Simulation summary

At the RPBE level, Pd diffusion along the coincidence-site-lattice interface between Cu(111) and N-terminated WC-structured TaN(0001) (4:3 surface unit cells, twist angle 30°, in-plane strain in TaN of -0.6% and -0.6%) (remark: the same calculation in r2SCAN missed its lab check; an idealized interface) shows an energy of the substitutional Pd above the most stable state of Pd there of 0.00 eV and an energy of the pair of substitutional Pd and a vacancy on Cu sites above the most stable state of Pd there of 0.22 eV. According to RPBE, Pd transport along the Σ11 (113)/[1-10] symmetric tilt grain boundary in face-centred cubic Ir (remark: the same calculation in r2SCAN missed its lab check) has an energy of the substitutional Pd above the most stable state of Pd there of 0.00 eV and an energy of the pair of substitutional Pd and a vacancy on Ir sites above the most stable state of Pd there of 1.18 eV.